Within DFT (r2SCAN), RuMn$_2$Ge in No. 216 is found to have a formation energy from the elements of -0.2 eV per atom.
PdCuPbSe$_3$ in No. 19 was studied in DFT (r2SCAN), where its formation energy from the elements equals -0.4 eV per atom.